Calculated properties

rev-vdW-DF2//r2SCAN+rVV10 gives an inhibitor layer of butanethiol (bound by BuSH → C4H9S* + ½ H2) on (2×1)-O/Mo(110) with 1/2 ML of O at 3-fold sites (1.82 nm² surface unit cell) (remark: r2SCAN+rVV10 missed its lab check on layers' densities and losses) a stepwise reaction energy per added molecule for a coverage increase from 3.3 to 3.9 molecules/nm² of -1.46 eV, a stepwise reaction energy per added molecule for a coverage increase from 3.9 to 4.4 molecules/nm² of -1.02 eV, a stepwise reaction energy per added molecule for a coverage increase from 4.4 to 5 molecules/nm² of -0.94 eV and a stepwise reaction energy per added molecule for a coverage increase from 5 to 5.5 molecules/nm² of -0.29 eV. RPBE//r2SCAN+rVV10 predicts that an inhibitor layer of butyltrihydroxysilane (bound by Si(nBu)(OH)3 → SiC4H11O3* + ½ H2) on clean W(110) (1.48 nm² surface unit cell) (remark: r2SCAN+rVV10 missed its lab check on layers' densities and losses; its electronic state is in doubt) has a stepwise reaction energy per added molecule for a coverage increase from 4 to 4.7 molecules/nm² of 0.12 eV, a stepwise reaction energy per added molecule for a coverage increase from 4.7 to 5.4 molecules/nm² of 2.31 eV and a stepwise reaction energy per added molecule for a coverage increase from 5.4 to 6.1 molecules/nm² of 4.67 eV. r2SCAN+rVV10 predicts that an inhibitor layer of hexamethyldisilazane (bound by SiMe3(NHSiMe3) → Si2C6H18N* + ½ H2) on clean Cu(111) (1.48 nm² surface unit cell) (remark: this method missed its lab check on layers' densities and losses; the full layer is unfavourable at 200 °C and 100 Pa; this layer may not form) has a stepwise reaction energy per added molecule for a coverage increase from 2 to 2.7 molecules/nm² of 0.15 eV and a stepwise reaction energy per added molecule for a coverage increase from 2.7 to 3.4 molecules/nm² of 2.06 eV. optB88-vdW//r2SCAN+rVV10 predicts that an inhibitor layer of phenol (bound by phenol → C6H5O* + H*, opening a bond of the surface) on methylated amorphous SiO2 with 2.8 × 10¹⁴ Si-CH3/cm² and 1.4 × 10¹⁴ OH/cm² (SiOCH model) (1.45 nm² surface unit cell) (remark: r2SCAN+rVV10 missed its lab check on layers' densities and losses; one patch of a glass that a learned potential made; the slab may have a lower form; this layer may not form) has a stepwise reaction energy per added molecule for a coverage increase from 0 to 0.7 molecules/nm² of -1.07 eV, a stepwise reaction energy per added molecule for a coverage increase from 0.7 to 1.4 molecules/nm² of -0.90 eV, a stepwise reaction energy per added molecule for a coverage increase from 1.4 to 2.1 molecules/nm² of -1.22 eV, a stepwise reaction energy per added molecule for a coverage increase from 2.1 to 2.8 molecules/nm² of -0.66 eV and a stepwise reaction energy per added molecule for a coverage increase from 2.8 to 3.4 molecules/nm² of -0.94 eV. r2SCAN+rVV10 predicts that an inhibitor layer of acetic acid (bound by AcOH → C2H3O2* + ½ H2) on clean Ru(0001) (1.57 nm² surface unit cell) (remark: this method missed its lab check on layers' densities and losses) has a stepwise reaction energy per added molecule for a coverage increase from 5.1 to 6.3 molecules/nm² of -1.68 eV, a stepwise reaction energy per added molecule for a coverage increase from 6.3 to 7 molecules/nm² of -1.66 eV, a stepwise reaction energy per added molecule for a coverage increase from 7 to 7.6 molecules/nm² of -1.41 eV and a stepwise reaction energy per added molecule for a coverage increase from 7.6 to 8.3 molecules/nm² of 0.40 eV. optB88-vdW//r2SCAN+rVV10 gives an inhibitor layer of (dimethylamino)trimethylsilane (bound by SiMe3(NMe2) + F* → C2H6N* + SiC3H9F) on a-HfO2 (F coverage: 6.7 nm⁻²) (1.19 nm² surface unit cell) (remark: r2SCAN+rVV10 missed its lab check on layers' densities and losses; another form might fill its gaps; one patch of a glass that a learned potential made; the slab has a lower form; this layer may not form) a stepwise reaction energy per added molecule for a coverage increase from 1.7 to 2.5 molecules/nm² of -0.08 eV and a stepwise reaction energy per added molecule for a coverage increase from 2.5 to 3.3 molecules/nm² of 0.40 eV. RPBE//r2SCAN+rVV10 predicts that an inhibitor layer of pyridine (bound by pyridine → C5H4N* + ½ H2) on clean TiN (100) facet (1.78 nm² surface unit cell) (remark: r2SCAN+rVV10 missed its lab check on layers' densities and losses; its electronic state is in doubt) has a stepwise reaction energy per added molecule for a coverage increase from 3.4 to 3.9 molecules/nm² of 0.51 eV, a stepwise reaction energy per added molecule for a coverage increase from 3.9 to 4.5 molecules/nm² of 1.82 eV and a stepwise reaction energy per added molecule for a coverage increase from 4.5 to 5 molecules/nm² of 2.19 eV. optB88-vdW on rev-vdW-DF2 geometries gives an ordered monolayer of the alcohol C4H10O (R-OH → RO* + H*, R = butyl, H* on a surface anion) on clean monoclinic WO3(001) (remark: not checked against measurements; a small difference, which magnifies errors; at one density or more, protons moved, so the layer isn't quite the equation's product) a ΔE_rxn per additional molecule for a coverage change from 1.84 to 3.69 nm⁻² (exothermic if negative) of -1.8 eV.